First-principles data

compound	space group	functional	result
C10H8BCl2N2	P-1	r2SCAN+rVV10 shifted to the HSE06 gap	onset of direct absorption at 10 per μm 0.53 eV; direct absorption at 589 nm 2.4 per μm
orthorhombic CoCs2LiO4	Fddd	r2SCAN+U shifted to the HSE06 gap	onset of direct absorption at 10 per μm 3.21 eV
tetragonal AsBaLi2P	I4mm	r2SCAN shifted to the HSE06 gap	onset of direct absorption at 10 per μm 2.01 eV; direct absorption at 589 nm 21 per μm
rhombohedral C4Ca3O12Sr	R32	r2SCAN shifted to the HSE06 gap	onset of direct absorption at 10 per μm 8.28 eV
rhombohedral O8P2RuTl	R-3	r2SCAN shifted to the HSE06 gap	onset of direct absorption at 10 per μm 1.85 eV
orthorhombic AgCe3S6	Cmc21	r2SCAN shifted to the HSE06 gap	onset of direct absorption at 10 per μm 1.34 eV
monoclinic Bi2Rb3Te6U	C2/m	r2SCAN+rVV10 shifted to the HSE06 gap	onset of direct absorption at 10 per μm 3.29 eV
orthorhombic AsTeY	Pnma	r2SCAN+rVV10 shifted to the HSE06 gap	onset of direct absorption at 10 per μm 1.11 eV
C15H11AgCl3N5O3	P-1	r2SCAN+rVV10 shifted to the HSE06 gap	onset of direct absorption at 10 per μm 4.17 eV
triclinic C22H22CoN4O6	P-1	r2SCAN+rVV10 shifted to the HSE06 gap	onset of direct absorption at 10 per μm 4.41 eV
trigonal Rb2Sb2Se6Sn	P-3	r2SCAN+rVV10 shifted to the HSE06 gap	onset of direct absorption at 10 per μm 2.33 eV
orthorhombic InPRb2	Amm2	r2SCAN+rVV10 shifted to the HSE06 gap	onset of direct absorption at 10 per μm 1.14 eV